DFT results

r2SCAN gives a (110)-oriented ErFe₄Al₈ surface [I4/mmm] (top layer half a layer of Fe, then 2 Al) (remark: 4f moments left out) a magnetization integrated within the sphere around each topmost Fe atom of 2.75 μ_B. r2SCAN predicts that a (010)-oriented CuWO₃F₂ surface [P2₁/m] (top layer half a layer of Cu, then OF) has a magnetization integrated within the sphere around each topmost Cu atom of 0.67 μ_B. r2SCAN gives a (100)-oriented Fe₅Si₃ surface [Im3̄m] (top layer half a layer of Fe, then FeSi₃) a magnetization integrated within the sphere around each topmost Fe atom of 2.74 μ_B. r2SCAN predicts that a (010)-oriented Sc₈CoNi₂ surface [C2/m] (top layer Sc₈CoNi₂, then Sc₈CoNi₂) has a magnetization integrated within the sphere around each topmost Co atom of 0.12 μ_B. r2SCAN gives the (111) surface of GdCu [Pm-3m] (ending in half a plane of Cu over Gd) a magnetization integrated within the sphere around each topmost Gd atom of 7.20 μ_B. r2SCAN predicts that a (401̄)-oriented FeCr₂S₄ surface [C2/m] (top layer S, then Cr) has a magnetization integrated within the sphere around each topmost Cr atom of 2.67 μ_B and a magnetization integrated within the sphere around each topmost Fe atom of 3.20 μ_B. r2SCAN predicts that a (101̄4)-oriented Sr₂RhRuO₆ surface [R3̄] (top layer half a layer of O, then half a layer of O and Sr₂RhRuO₂) has a magnetization integrated within the sphere around each topmost Ru atom of 1.12 μ_B. r²SCAN+U gives a (100)-oriented Ba₂FeO₃F surface [P4/nmm] (top layer Ba₂FeO₃F, then Ba₂FeO₃F) a magnetization integrated within the sphere around each topmost Fe atom of 3.68 μ_B. r2SCAN predicts that a (100)-oriented CuAu-I-type MnPd surface (top layer half a layer of Mn, then Pd) has a magnetization integrated within the sphere around each topmost Mn atom of 4.33 μ_B. r2SCAN gives a (100)-oriented Ag₂ZnZr₂F₁₄ surface [C2/m] (top layer F (out of AgF₃), then AgF₂ (out of AgF₃) and Zr) a magnetization integrated within the sphere around each topmost Ag atom of 0.42 μ_B. r2SCAN predicts that a (101̄2)-oriented Ca₆FeN₅ surface [P6₃/mcm] (top layer Ca, then N, Ca, N, Ca and N) has a magnetization integrated within the sphere around each topmost Fe atom of 2.12 μ_B. r2SCAN gives a (110)-oriented pyrite CoS₂ surface (top layer S, then Co₂S₂) a magnetization integrated within the sphere around each topmost Co atom of 0.84 μ_B. r2SCAN predicts that a (202̄1)-oriented MnPdSi surface [P6̄2m] (top layer half a layer of Pd, then MnSi, pattern: 1 of 2 that end so) has a magnetization integrated within the sphere around each topmost Mn atom of 3.96 μ_B. r2SCAN predicts that the (010) surface of YMg2Co [P-1] (ending in Mg over MgCo) has a magnetization integrated within the sphere around each topmost Co atom of 1.47 μ_B. r2SCAN predicts that a (101̄0)-oriented CaScIrO₆ surface [P3̄1c] (top layer Sc (out of ScIrO₂), then 2 O, IrO₂ (out of ScIrO₂) and 2 O) has a magnetization integrated within the sphere around each topmost Ir atom of 1.00 μ_B. r²SCAN+rVV10 gives a (11̄0)-oriented C₈H₁₈Cu₃N₁₂O₆S₂ surface [P1̄] (top layer H (out of HN), then half a layer of H, N (out of HN) and H) a magnetization integrated within the sphere around each topmost Cu atom of 0.61 μ_B.